DFT results

We ran r²SCAN+rVV10 on a surface Si atom (bonded to 4 O, and to O of the adsorbate; 1.5 Å below the adsorbate-free surface's top heavy atom) beside intact adsorbed BuOH on dehydrated amorphous SiO2 with strained, exposed Si sites and 1.4 free OH/nm² (areal coverage of 0.69 per square nanometer) (remark: one small patch, and a learned potential made the glass; the surface is metastable, as it has a lower form) and found that its shortest Si-O bond distance is 1.68 Å, its largest bonded Si–O distance is 1.76 Å and its bond length between surface Si and adsorbate O is 1.82 Å.